Calculated properties

reaction Ti(CH3CH(CH3)O)2* → Ti(CH3CH(CH3)O)* + CH3CH(CH3)O* on Si-terminated C49-TiSi2(021) (axes a < c < b) by RPBE//rev-vdW-DF2 (remark: the surface itself rearranges; the top lies below the separated reactants or products) → activation barrier from the adsorbed reactant -0.02 eV
AlN in the B4 (wurtzite) structure, stress-free, single domain by DFT (PBEsol) → elastic constant C11 378 GPa, elastic constant C12 136 GPa, elastic constant C13 107 GPa, elastic constant C33 354 GPa, elastic constant C44 111 GPa